compound & space group & case & method & volume [Å³ per atom] \\
\hline
AgY2Sc & P4/mmm, no. 123 & - & r2SCAN & 26.6 \\
ordered Cs0.5K0.5TlPb & P4mm, no. 99 & - & AM05 & 39.6 \\
Ba2PdAgC & P4/mmm, no. 123 & - & SOGGA & 25.6 \\
ordered W0.375Mo0.625 & P4/mmm, no. 123 & - & r2SCAN & 15.7 \\
ordered IrBiSe0.5S0.5 & P21, no. 4 & - & r2SCAN & 20.5 \\
Ti3In & I4/mmm & - & LDA & 16.9 \\
ZnCd2S3 & P-3m1, no. 164 & - & r²SCAN+D3(BJ)-ATM & 18.7 \\
Pb7S2SeTe4 & R3m, no. 160 & - & r2SCAN & 31.6 \\
RbNaCdSnS4 & I-4 & - & LDA & 25.5 \\
Mg3SSe2 & Immm, no. 71 & -1% (001) biaxial strain & LDA & 18.9 \\
ordered In0.5Al0.5P0.5Sb0.5 & P2221, no. 17 & - & HSEsol & 26.5 \\
BaSiSe3 & C2/m, no. 12 & - & MACE-MPA-0 (machine-learned potential) & 30.8 \\